DD-r2SCAN predicts that Pt on Si's site next to interstitial O in diamond cubic Si (Fd-3m) (net spin 0 μB at charge 0 and 1 μB at charge -1) (remark: such values missed their lab check) has an emission FWHM at 0 K for electron capture in charge state 0 of 0.11 eV and a luminescence band width at 0 K for capture of a hole by the defect with charge -1 of 0.11 eV.